DFT results

Crystal, Symmetry, expt., Method, Theoretical band gap [eV]
Sc3Ni6Si2, Im-3m, -, GGA-PBEsol, 0.00
LaScHf2N4, "R-3m, No. 166", -, r²SCAN, 0.00
PbSb2(AsPO7)2(PO4)2, R-3, -, r²SCAN+rVV10, 0.34
K3YIr2Te6, C2/m, -, HSE, 1.53
Ca4Ga7AlO16, "Pm, No. 6", -, HSE, 5.36
Ta6Ni16Ge3As4, "I4/mmm, No. 139", -, r²SCAN, 0.00
Os5As4S6, "P21/c, No. 14", -, HSE, 0.84
AgMg31Ti7NbN32, "P1, No. 1", -, r²SCANh, 2.10
BaSrScWO5N, Imm2, -, r²SCAN, 2.40
Ti9W2O24, "P21, No. 4", -, r²SCAN+U, 2.57
PaIrSn, "F-43m, No. 216", -, HSE, 0.89
Cd3SeS2, "Immm, No. 71", -, r²SCAN, 0.32
PdHf7Ge16O48, "P2, No. 3", -, HSE, 3.26
rhombohedral GeSe, "R3m, No. 160", GeSe (Pnma): band gap = 1.08 eV (indirect), r²SCAN+D4, 0.48
Ca6ZrO8, "Fm-3m, No. 225", -, HSE, 5.76
Ca7Mg16BeF48, "Cm, No. 8", -, r²SCAN0, 9.94